According to HSE06, a (110)-oriented film of SrCa2Al (about 8 Å thick (on the ordered crystal's own axes), with Y for the outermost Ca) has an electronic density of states near the Fermi level (within about 0.2 eV) of 0.774 states/eV per atom.
At the HSE06 level, the (010) surface of Hf5TaC6 (C2/m) (14.6 Å film) shows an electronic density of states near the Fermi level (within about 0.2 eV) of 0.188 states/eV per atom.
At the v2-sregTM level, TaWO4 (Cm) shows an electronic density of states near the Fermi level (within about 0.2 eV) of 0.345 states/eV per atom.
At the BEEF-vdW level, a (110)-oriented film of ScPtAgZn (about 9 Å thick, with Au for the outermost Ag) (remark: doubtful) shows an electronic density of states near the Fermi level (within about 0.2 eV) of 0.500 states/eV per atom.
At the PBEsol level, the Ru4Ir(10-11) surface (R-3m) (4.6 Å film) shows an electronic density of states near the Fermi level (within about 0.2 eV) of 1.560 states/eV per atom.
At the PBEsol level, the Hf4NiSn(101) surface (P4/mcc) (4.2 Å film) shows an electronic density of states near the Fermi level (within about 0.2 eV) of 0.968 states/eV per atom.
According to HSE06+D3(BJ), titanium ditelluride (P63mc) has an electronic density of states near the Fermi level (within about 0.2 eV) of 0.314 states/eV per atom.
According to N12, the CrGeO4(110) surface (I41md) (8.8 Å film) has an electronic density of states near the Fermi level (within about 0.2 eV) of 0.318 states/eV per atom, a spin polarisation near the Fermi level of 100 % and a maximum site-projected spin moment of 2.263 Bohr magnetons.
According to AM05, the (100) surface of Mn4RhCo3 (I4/mmm) (10.1 Å film) has an electronic density of states near the Fermi level (within about 0.2 eV) of 1.145 states/eV per atom, a spin polarisation near the Fermi level of 25.81 % and a maximum site-projected spin moment of 3.392 Bohr magnetons.
At the mBEEF level, a (100)-oriented film of Ta4WC5 (about 14 Å thick ({211} on the underlying cubic axes), with V for the outermost Ta) shows an electronic density of states near the Fermi level (within about 0.2 eV) of 0.330 states/eV per atom, a spin polarisation near the Fermi level of 9.20 % and a maximum site-projected spin moment of 1.215 Bohr magnetons.
At the PBEsol level, the (100) surface of Ti2Cu3Al (Cmmm) (4.1 Å film) shows an electronic density of states near the Fermi level (within about 0.2 eV) of 1.081 states/eV per atom, a spin polarisation near the Fermi level of 11.46 % and a maximum site-projected spin moment of 0.682 Bohr magnetons.
At the PBEsol level, the (100) surface of Ag9Cu (C2/m) (9.9 Å film) shows an electronic density of states near the Fermi level (within about 0.2 eV) of 0.257 states/eV per atom.
At the MS-PBEl level, the CdBiSb(11-20) surface (P3m1) (12.8 Å film) shows an electronic density of states near the Fermi level (within about 0.2 eV) of 0.463 states/eV per atom.
At the HSE06 level, Ti6BP2 (P-62m) shows an electronic density of states near the Fermi level (within about 0.2 eV) of 0.253 states/eV per atom.
According to r2SCAN+SOC, the Hf2NiZnN(100) surface (P4/nmm) (8.5 Å film) has an electronic density of states near the Fermi level (within about 0.2 eV) of 0.364 states/eV per atom.
At the r2SCAN level, the (11-20) surface of BaRhPd2Ga4 (R-3m) (8.5 Å film) shows an electronic density of states near the Fermi level (within about 0.2 eV) of 0.425 states/eV per atom.
At the r2SCAN level, the Ti2CoNiSi2(010) surface (Pmc21) (6.9 Å film) shows an electronic density of states near the Fermi level (within about 0.2 eV) of 0.824 states/eV per atom.
According to TASK, ScZr4N5 (I4/m) has an electronic density of states near the Fermi level (within about 0.2 eV) of 0.256 states/eV per atom.
According to HISS, the HfTiMoNi(110) surface (F-43m) (6.6 Å film) has an electronic density of states near the Fermi level (within about 0.2 eV) of 0.623 states/eV per atom.
At the PBEsol level, the Mn2Fe(001) surface (C2/c) (3.9 Å film) shows an electronic density of states near the Fermi level (within about 0.2 eV) of 1.144 states/eV per atom.
According to WC, the Cu2SiSe4(101) surface (I-42m) (18.9 Å film) has an electronic density of states near the Fermi level (within about 0.2 eV) of 0.739 states/eV per atom.
According to HLE17, Hf2RuAu6 (C2/m) has an electronic density of states near the Fermi level (within about 0.2 eV) of 0.411 states/eV per atom.
At the r2SCAN+rVV10+SOC level, the CaScAu4(110) surface (P4/mmm) (10.1 Å film) shows an electronic density of states near the Fermi level (within about 0.2 eV) of 0.539 states/eV per atom.
At the r2SCAN level, the NiAl2(100) surface (C2/m) (19.3 Å film) (remark: doubtful) shows an electronic density of states near the Fermi level (within about 0.2 eV) of 0.449 states/eV per atom.